indium gallium zinc oxide (InGaZnO4) [P2/m, no. 10], Li atom occupying a Zn lattice site (Li_Zn), Ga and Zn ordered in rows, charge 0, spin 1/2, about C1 symmetry, nucleus: Zn with 4 O at 1.97 to 2.03 Å, 2.03 Å from the atom with the most spin
functional: DD-PBE0 on HSE06 geometries
remark: the isotropic part lacks core polarization
⁶⁷Zn isotropic hyperfine interaction A_iso: -13.8 MHz
axial component (A∥ − A_iso)/2 of the ⁶⁷Zn hyperfine tensor: -0.76 MHz

wurtzite ZnO, N-N pair (N_O–N_O), charge +1, spin 1/2, about C1 symmetry, nucleus: Zn with 3 O at 1.92 to 1.93 Å and 1 N at 2.16 Å, 2.16 Å from the atom with the most spin
functional: DD-PBE0 on HSE06 geometries
remark: this charge is never the stable one; the isotropic part lacks core polarization
⁶⁷Zn isotropic hyperfine interaction A_iso: 11.6 MHz
axial component (A∥ − A_iso)/2 of the ⁶⁷Zn hyperfine tensor: 1.98 MHz